DFT results

[r2SCAN+rVV10] a 3-atom Cu cluster on a free monolayer of MoS2, with one top S in 16 missing, lowest flat-lying form: shortest Cu-Cu distance within the cluster = 2.33 Å, shortest distance to a surface S atom = 2.30 Å, net Bader charge on the cluster = 0.65 e, net Hirshfeld spin moment on the cluster = 0.2 μB, adhesion energy against the free cluster frozen in this shape (positive if bound) = 5.15 eV
[r2SCAN+rVV10] a 6-atom Cu cluster on monolayer 1T-SnS2, lowest heaped or upright form: shortest Cu-Cu distance within the cluster = 2.29 Å, shortest distance to a surface S atom = 2.17 Å, net Bader charge on the cluster = 1.78 e, net Hirshfeld spin moment on the cluster = 0.0 μB, adhesion energy against the free cluster frozen in this shape (positive if bound) = 6.98 eV
[r2SCAN+rVV10] Cu_n (n = 6) on O-precovered Ru(0001) (¼ ML O in hcp hollows, 2×2 periodicity), lowest heaped or upright form (remark: the slab's magnetism may be an artefact): shortest Cu-Cu distance within the cluster = 2.36 Å, shortest distance to a surface O atom = 2.00 Å, net Bader charge on the cluster = 0.91 e, net Hirshfeld spin moment on the cluster = 0.0 μB, adhesion energy against the free cluster frozen in this shape (positive if bound) = 9.68 eV
[r2SCAN+rVV10] Cu_2/F:Si(100)-(2×1), each dimer atom singly F-capped, lowest form found, including any reaction with the surface (remark: an atom lies within the surface; it reacts with the surface, and a lower structure may well be missing): shortest Cu-Cu distance within the cluster = 2.35 Å, shortest distance to a surface Si atom = 2.24 Å, net Bader charge on the cluster = 0.04 e, net Hirshfeld spin moment on the cluster = 0.0 μB, adhesion energy against the free cluster frozen in this shape (positive if bound) = 3.31 eV
[r2SCAN+rVV10] adsorbed Cu6 cluster on Si₀.₅Ge₀.₅(100)-(2×1) with the dangling bond of each surface dimer atom saturated by one H, lowest heaped or upright form: shortest Cu-Cu distance within the cluster = 2.32 Å, shortest distance to a surface H atom = 1.59 Å, net Bader charge on the cluster = -0.06 e, net Hirshfeld spin moment on the cluster = 0.0 μB, adhesion energy against the free cluster frozen in this shape (positive if bound) = 5.06 eV
[r2SCAN+rVV10] adsorbed Cu cluster of 5 atoms on alpha-cristobalite SiO₂ (101) having 4.9 Si-H sites per nm², lowest heaped or upright form: shortest Cu-Cu distance within the cluster = 2.32 Å, shortest distance to a surface H atom = 1.53 Å, net Bader charge on the cluster = 0.00 e, net Hirshfeld spin moment on the cluster = 0.7 μB, adhesion energy against the free cluster frozen in this shape (positive if bound) = 2.04 eV
[r2SCAN+rVV10] 2-atom Cu cluster on bare hexagonal La2O3(0001), lowest flat-lying form: shortest Cu-Cu distance within the cluster = 2.22 Å, shortest distance to a surface O atom = 1.94 Å, net Bader charge on the cluster = -0.03 e, net Hirshfeld spin moment on the cluster = 0.0 μB, adhesion energy against the free cluster frozen in this shape (positive if bound) = 2.24 eV
[r2SCAN+rVV10] supported Cu_3 cluster on bare GaAs(110), lowest flat-lying form: shortest Cu-Cu distance within the cluster = 2.44 Å, shortest distance to a surface Ga atom = 2.40 Å, net Bader charge on the cluster = 0.33 e, net Hirshfeld spin moment on the cluster = 0.4 μB, adhesion energy against the free cluster frozen in this shape (positive if bound) = 5.55 eV
[r2SCAN+rVV10] Cu_6 on TiN(111) whose next N layer is fully replaced by NH, lowest heaped or upright form (remark: an idealized termination): shortest Cu-Cu distance within the cluster = 2.33 Å, shortest distance to a surface N atom = 2.01 Å, net Bader charge on the cluster = 0.78 e, net Hirshfeld spin moment on the cluster = 0.3 μB, adhesion energy against the free cluster frozen in this shape (positive if bound) = 3.44 eV
[r2SCAN+rVV10] Cu_5 cluster on β-Si₃N₄(10-10) with 4.5 NH₂ and 4.5 NH groups per nm², lowest heaped or upright form: shortest Cu-Cu distance within the cluster = 2.26 Å, shortest distance to a surface N atom = 1.97 Å, net Bader charge on the cluster = -0.11 e, net Hirshfeld spin moment on the cluster = 0.8 μB, adhesion energy against the free cluster frozen in this shape (positive if bound) = 3.64 eV
[r2SCAN+rVV10] Cu_6/m-HfO₂(-111) (clean surface), lowest heaped or upright form: shortest Cu-Cu distance within the cluster = 2.32 Å, shortest distance to a surface O atom = 1.94 Å, net Bader charge on the cluster = 0.26 e, net Hirshfeld spin moment on the cluster = 0.0 μB, adhesion energy against the free cluster frozen in this shape (positive if bound) = 5.19 eV